Simulation summary

With RPBE//rev-vdW-DF2, we obtain for the reaction (CH3)2NNH2* → N(CH3)2* + NH2* on Ru(0001) precovered with 1.3 PhEt per nm² (1.59 nm² cell, PhEt: ethylbenzene) an energy barrier for the surface reaction from the adsorbed initial state of 0.51 eV.

Calculations on the etch step (*Si)2(*SiCl)GeCl + Cl(g) → (*Si)(*SiCl)GeCl2 + *Si• (Cl• breaking the Ge-Si back bond, from the Ge side) on Si0.5Ge0.5(100)-(2×1), with one Cl on each dimer atom (at a site where one Ge atom starts bonded to Cl at 2.16, Si at 2.40, Si at 2.41, Si at 2.46 Å, 1.22 nm² cell) with rev-vdW-DF2//r2SCAN+rVV10 (remark: not checked against measurements; its electronic state is in doubt; one random arrangement of the alloy; without the halogen atom's spin-orbit coupling) yield a ΔE_rxn (separated reactants → product) of -1.33 eV.

Calculations on the reaction GeH2(GeH3)-GeH3 + OH⁻ (Ge-Ge cleavage, aqueous, Ge cluster model) (2 further explicit waters, etchant at 1 mol/L, direct path with no adduct) with r2SCAN-D4/SMD//B3LYP-D4 (remark: this method missed its lab check) yield a free energy of the pre-reaction complex with respect to the isolated reactants at 25 °C of 27.1 kJ/mol, a ΔG of the intermediate vs. separated reactants (bond broken, new group bound to the center, 25 °C) of 70.2 kJ/mol, a ΔG of TS2 vs. separated reactants (H transfer, 25 °C) of 82.5 kJ/mol and a ΔG(separated reactants → product complex) at 25 °C of 37.4 kJ/mol.

Calculations on a free-standing (100) slab of monoclinic (P21/c) Hf0.5Zr0.5O2 with 6 cation layers (Hf and Zr in alternate planes, with 1 × (O replaced by 2 F) on each face per 27 Å² cell) with r2SCAN+rVV10 (remark: not checked against measurements) yield a layer-averaged bond length for cation layer 1 (layer 1 outermost, both faces averaged) of 2.071 Å, a layer-averaged bond length for cation layer 2 (layer 1 outermost, both faces averaged) of 2.133 Å and a layer-averaged bond length for cation layer 3 (layer 1 outermost, both faces averaged) of 2.135 Å.

Calculations on an O atom (in C5H12CuNO; bonded to C and Cu) of the adsorbed product of the step Si-H* + Cu(dmap)2 → Si-Cu(dmap)* + Hdmap (dmap = 1-dimethylamino-2-propoxo) on Si(100)-(2×1) with two H atoms per dimer, one at each end (coverage 0.85 per nm²) with HSE06 ΔSCF on r2SCAN+rVV10 geometries (remark: not checked against measurements; the product may have lower forms) yield a XPS chemical shift of O 1s vs. O bonded to 2 H in H2O(g) of -5.88 eV.

Calculations on a Zn atom (bonded to 3 O; to 4 O without the defect; 2.76 Å from the defect) at an O vacancy holding two H (charge 0; as two H on metals; the missing O was bonded to 2 In, 1 Ga and 1 Zn; nearest metals In at 2.0 Å, In at 2.2 Å, Ga at 2.3 Å, Zn at 2.8 Å and Ga at 3.3 Å) in amorphous InGaZnO_x (In/Ga/Zn molar ratio 3/1/2) with DFT (r2SCAN) (remark: not checked against measurements; a learned potential made the glass; includes a lasting rearrangement of the glass; with the core hole its sign may differ) yield an initial-state Zn 1s core-level shift (CLS) from the mean Zn binding energy in the defect-free film of 0.72 eV and an initial-state Zn 1s core-level binding energy shift relative to the same atom in the defect-free structure of 0.65 eV.

Calculations on Re diffusing interstitially in palladium silicide (Pd2Si) in #189 with optB86b-vdW on r2SCAN geometries (remark: not checked against measurements) yield an energy cost of the true interstitial over the most stable form, where it replaces a host atom on its site of 0.06 eV.

With DD-r2SCAN, we obtain for Zn on Si's site in 4H-SiC in P63mc (on the hexagonal site of Si, net spin 1 μB at charge -1 and 0 μB at charge -2) (remark: such barriers missed their lab check, and real ones can be far lower) a classical barrier for electron capture at charge state -1 (configuration-coordinate diagram) of 1.27 eV, a Marcus barrier for conduction-band electron capture by the -1 charge state of 1.83 eV and a Marcus barrier for hole capture in charge state -2 of 0.67 eV.

Calculations on a single Sb adatom on Ni(100) with r2SCAN+rVV10 (remark: this method missed its lab check on barriers) yield a ΔE_hop, easy direction of 0.803 eV and an exchange diffusion barrier with a surface atom of 1.369 eV.

Calculations on rock salt AlN with Ti on 2.08% of the cation sites and C on 2.08% of the anion sites (stress-free, one quasi-random Al47TiCN47 cell) with DFT (PBEsol) (remark: not checked against measurements) yield an a-axis length of 4.055 Å.

With rev-vdW-DF2, we obtain for SiH4 adsorbed on Si-terminated PtSi(011) (axes b < a < c) with 6.3 Cl per nm² adsorbed beforehand (1.58 nm² cell) a sum of net atomic Bader charges over the adsorbate of 0.00 e, a Δφ on adsorption of 0.01 eV and a highest-frequency harmonic mode of the adsorbate of 2179 cm^-1.

With rev-vdW-DF2 with spin-orbit coupling, we obtain for the SnSSe-on-ZrSe2 bilayer, AbC AbC stacked, with the SnSSe layer ordered Se-Sn-S upward (sites lettered from the bottom, anions in capitals, strained to a common lattice) (remark: not checked against measurements; rough, as the gap is nearly or fully closed) a computed band-gap energy of 0.14 eV.